With r2SCAN+rVV10, we obtain for a Cd(0001) coating on HfGeO₄(001) (remark: this method failed a lab check: a work of adhesion's change between two substrates) a separation work of 0.50 J m-2, a W_adh (upper limit 2 × metal surface energy) of 0.50 J m-2 and a θc of 85 deg.
With r2SCAN, we obtain for C54-TiSi₂(111)//Si(001) interface, Ga on Si site (at a coverage of 1.12 × 10¹⁴ atoms cm⁻²) (remark: the reference site may not be converged; an idealized interface; this method failed its lab check) an energy of segregation from the silicon interior to the interface of -0.97 eV, an interface segregation energy relative to bulk C54-TiSi₂ of -0.73 eV and a ΔE_part (C54-TiSi₂ − Si) of -0.24 eV.
With HSE06 + spin-orbit coupling, we obtain for the In₀.₈₁₂₅Ga₀.₁₈₇₅As/In₀.₀₆₂₅Al₀.₅₆₂₅Ga₀.₃₇₅Sb heterojunction (substrate: InAs(001)) a ΔEc (In₀.₀₆₂₅Al₀.₅₆₂₅Ga₀.₃₇₅Sb relative to In₀.₈₁₂₅Ga₀.₁₈₇₅As) of 1.316 eV, a ΔEv (In₀.₈₁₂₅Ga₀.₁₈₇₅As relative to In₀.₀₆₂₅Al₀.₅₆₂₅Ga₀.₃₇₅Sb) of -0.371 eV, a calculated energy gap of In₀.₈₁₂₅Ga₀.₁₈₇₅As of 0.262 eV and a calculated energy gap of In₀.₀₆₂₅Al₀.₅₆₂₅Ga₀.₃₇₅Sb of 1.207 eV.
Calculations on AlGaAs₂(001) contacted by Os with r2SCAN with HSE06 band edges (remark: this method failed a lab check: a barrier's change between two contacts on one III–V crystal; this method failed a lab check: a barrier's change between two nitrides or other such compounds on Si or Ge) yield an n-type Schottky barrier of 0.91 eV and a p-type Schottky barrier of 0.83 eV.
With r2SCAN with HSE06 band edges, we obtain for crystalline Hf₃MoC₄ in contact with a-Al₂O₃ (remark: a learned potential made the glass; doubtful) a p-type Schottky barrier of 4.31 eV.
Calculations on TiN(001) on TiO2-ended SrTiO3(001) (cubic perovskite structure) with r2SCAN+rVV10 (remark: this method failed a lab check: a work of adhesion's change between two substrates) yield a separation work of 1.59 J m-2, a W_adh (upper limit 2 × metal surface energy) of 1.59 J m-2 and a θc of 96 deg.
With r2SCAN+rVV10, we obtain for Pnnm NiSb2(101) on Fm-3m NaF(100) a shortest nearest-neighbor distance across the interface of 3.10 Å and a potential step due to the interface dipole of 0.49 eV.
Calculations on SnSe(111) [Cmcm] with a Ta₂N(11-2-1) overlayer with r2SCAN+rVV10 with HSE06 band edges (remark: this method failed a lab check: a barrier's change between two metals on one substrate) yield an n-type Schottky barrier of -0.04 eV and a p-type Schottky barrier of 0.53 eV.
With HSE06 + spin-orbit coupling, we obtain for the InAs₀.₁₈₇₅P₀.₃₇₅Sb₀.₄₃₇₅/InAs heterojunction (substrate: InAs(001)) a ΔEc (InAs relative to InAs₀.₁₈₇₅P₀.₃₇₅Sb₀.₄₃₇₅) of -0.381 eV, a ΔEv (InAs₀.₁₈₇₅P₀.₃₇₅Sb₀.₄₃₇₅ relative to InAs) of 0.338 eV, a calculated energy gap of InAs₀.₁₈₇₅P₀.₃₇₅Sb₀.₄₃₇₅ of 0.343 eV and a calculated energy gap of InAs of 0.300 eV.
Calculations on the Ca₄Bi₂O(001)/GdNbO₄(110) interface with r2SCAN+rVV10 with HSE06 band edges (remark: 4f levels left out) yield a ΔEv (Ca₄Bi₂O relative to GdNbO₄) of 4.81 eV and a ΔEc (Ca₄Bi₂O relative to GdNbO₄) of 0.54 eV.
With r2SCAN with HSE06 band edges, we obtain for GaN(000-1) contacted by NbZn₃ (remark: this method failed its lab check) an n-type Schottky barrier of 1.77 eV and a p-type Schottky barrier of 1.38 eV.
With r2SCAN+rVV10, we obtain for Cmcm YGe(010) on Pbam PbZrO3(100) (remark: this method failed a lab check: work of separation) an ideal work of separation (W_sep) of 1.13 J m-2.
With r2SCAN+rVV10, we obtain for Pm-3m FeCo(110) on Pnma MoO3(100) (remark: this method failed a lab check: work of separation) an ideal work of separation (W_sep) of 1.75 J m-2.
With r2SCAN, we obtain for BaRu in contact with a-Al₂O₃ (remark: a learned potential made the glass) a metal work function after separation from the dielectric of 2.244 eV and a work of separation W_sep without relaxation of 1.715 J m-2.
With r2SCAN+rVV10, we obtain for triclinic HfZrO₄(001) [baddeleyite (001)] on a trigonal La₂O₃(01-11) substrate an ideal work of separation (W_sep) of 2.18 J m-2, a shortest nearest-neighbor distance across the interface of 2.02 Å and a potential step due to the interface dipole of 1.97 eV.
Calculations on a film of a-Sm₀.₉Ti₀.₁O₁.₃₃N₀.₁₅ on 4H-SiC with r2SCAN with hybrid band edges (remark: a learned potential made the glass; this method failed a lab check: barrier for electrons; 4f levels left out) yield a conduction band discontinuity (Sm₀.₉Ti₀.₁O₁.₃₃N₀.₁₅ relative to 4H-SiC) of -0.30 eV.